DFT results

At the DFT (PBEsol) level, CdZnSe<sub>2</sub> (cadmium zinc selenide) in No. 186 (+1.5% (0001) biaxial strain) shows a mean electron mass of 0.07 m_e.
At the r2SCAN meta-GGA level, InGa<sub>2</sub>Al<sub>2</sub>N<sub>5</sub> (indium gallium aluminum nitride) in No. 160 (-2.4% (11-20) biaxial strain) shows a mean electron mass of 0.23 m_e.
At the r²SCAN+D3(BJ) level, Be4I5Br3 in P1 shows a mean electron mass of 0.87 m_e.
At the DFT (PBE) level, Ba<sub>2</sub>ZrTiO<sub>6</sub> (barium zirconium titanium oxide) in No. 107 (using the Pb<sub>2</sub>ZrTiO<sub>6</sub> cell parameters) shows a mean electron mass of 0.66 m_e.
According to DFT (PBE), Mg<sub>2</sub>ZrSiO<sub>6</sub> in No. 146 has a mean electron mass of 0.92 m_e.
At the DFT-LDA level, KLiS<sub>2</sub> (potassium lithium sulfide) in No. 156 shows a mean electron mass of 0.46 m_e.
At the DFT-LDA level, Ga<sub>3</sub>Al<sub>3</sub>AsP<sub>5</sub> in No. 1 (remark: doubtful) shows a mean electron mass of 0.18 m_e.
At the SCAN level, defect chalcopyrite HgAl<sub>2</sub>S<sub>4</sub> (using the HgGa<sub>2</sub>S<sub>4</sub> cell parameters) shows a mean electron mass of 0.28 m_e.
At the DFT (PBEsol) level, Al<sub>2</sub>AsSb in No. 160 shows a mean electron mass of 0.11 m_e.
According to DFT (PBE), Na<sub>3</sub>LiS<sub>4</sub> (sodium lithium sulfide) in No. 164 (-2.4% (0001) biaxial strain) has a mean electron mass of 0.50 m_e.
At the GFN1-xTB (tight binding) level, Sn<sub>2</sub>SiGe<sub>7</sub>C<sub>10</sub> in No. 5 shows a mean electron mass of 0.52 m_e.
At the DFT (PBEsol) level, YAl3O6 in R3 shows a mean electron mass of 0.43 m_e.
At the WC level, wurtzite beryllium sulfide shows a mean electron mass of 0.41 m_e.
According to TASK, GaAl<sub>3</sub>N<sub>4</sub> (gallium aluminum nitride) in No. 6 has a mean electron mass of 0.30 m_e.
At the DFT (PBEsol) level, PbAl<sub>2</sub>S<sub>4</sub> (lead aluminum sulfide) in No. 66 (-1% (001) biaxial strain) shows a mean electron mass of 0.49 m_e.
At the DFT (PBE) level, MgZn7O8 in R3m (-1% biaxial strain in the (10-10) plane) shows a mean electron mass of 0.16 m_e.
At the DFT (PBEsol) level, YScGaN3 in Imm2 (at 15 GPa) shows a mean electron mass of 0.32 m_e.
At the r2SCAN meta-GGA level, hexagonal LiZnSb in P63mc (at 3 GPa) shows a mean electron mass of 0.32 m_e.
At the DFT (PBE) level, InAlN<sub>2</sub> (indium aluminum nitride) in No. 187 shows a mean electron mass of 0.13 m_e.
According to r²SCAN+rVV10, HfSnS<sub>4</sub> (hafnium tin sulfide) in No. 164 has a mean electron mass of 0.46 m_e.
According to r2SCAN meta-GGA, AlBN<sub>2</sub> in No. 25 has a mean electron mass of 0.48 m_e.
At the DFT (PBE) level, In<sub>2</sub>BN<sub>3</sub> in No. 36 shows a mean electron mass of 0.18 m_e.
According to mBJ, Sc2InAlN4 in R-3m has a mean electron mass of 0.66 m_e.
At the DFT (PBE) level, MgAl<sub>2</sub>HfO<sub>6</sub> (magnesium aluminum hafnium oxide) in No. 51 (ordering with Pmma symmetry, 67% of pairs unlike) shows a mean electron mass of 0.82 m_e.